DFT results

MS1 run on Al2 Ge1 Se1 (space group I4̄2d), (001)-plane biaxial strain: -1.6% finished: hole conductivity effective mass (directional harmonic mean) = 0.510 m0, ΔE vs. the undeformed cell = 4.208 meV per atom, average in-plane stress (tensile positive) = -1.738 GPa
PET-OMat-S (machine-learned potential) run on Mn3 Ni4 Pd1 (space group Pmm2) (remark: not the ground state; without LO-TO splitting) finished: ω_max(Γ) = 254 cm-1
PET-MAD-S 1.6 (machine-learned potential) run on F6 Sr1 W1 (space group Fm3̄m), I4/m symmetry prior to optimization finished: ΔE relative to P312 = -10.15 meV per atom
HSE06+D3 run on C₁₄H₁₄N₄O₄ (space group P1̄), (100)-plane biaxial strain: +1.5% finished: theoretical direct band gap = 3.212 eV
hybrid DFT (HSE06) run on Pb5CdSeTe5 (space group P3m1) finished: formation energy from the elements = -0.47 eV per atom
hybrid DFT (HSE06) run on BeCd2HgS4 (space group I-42m) finished: theoretical band-gap energy = 2.25 eV
r2SCAN+SOC run on CoCu5 (space group C2/m), on the lattice of CoNi5 finished: density of states within about 0.2 eV of the Fermi energy = 0.388 states/eV per atom, maximum site-projected spin moment = 1.711 μB, magnitude of the largest atomic orbital magnetic moment = 0.066 μB
DFT (r2SCAN) run on Y4In3GaO12 (space group P-1) finished: formation energy from the elements = -2.90 eV per atom